HISS run on MnPt2Se6, freestanding sheet finished: IP = 6.01 eV
rev-vdW-DF2 run on Zr2SSe3 in Pmn2_1, no. 31, freestanding sheet, 4 ML (remark: doubtful) finished: IP = 5.85 eV
HSE06 run on (10-10)-oriented Sr2CdO3 surface in P-3m1, no. 164, 15.4-Å-thick slab (remark: doubtful: the cells may differ in a second way, such as a distortion that only some of them made, so their differences needn't come from the stated change) finished: IP = 4.24 eV
HSE06 run on (11-20)-oriented YbHgSn surface in P6_3mc, no. 186, 7.2-Å-thick slab finished: IP = 4.18 eV
MS-PBEl run on GaAl3As3Sb in P3m1, (11-20) surface, 4.1 Å film finished: IP = 5.59 eV
r2SCAN+rVV10 run on (111)-oriented vacancy-ordered double perovskite potassium hexachlorotitanate surface, 5.6-Å-thick slab finished: IP = 7.16 eV
HSE06 run on antifluorite Mg2Ge in Fm-3m, (110) surface, 13.5 Å film finished: IP = 4.06 eV
HSE06+D3 run on ZrSnS4 in C2/c, no. 15, freestanding sheet, 1 layer thick finished: IP = 7.40 eV